Computed values

hexagonal SrMnGe3 (P63/mmc) by DFT-r2SCAN → average interband contribution to Im(ε) in the 800–2500 nm range 27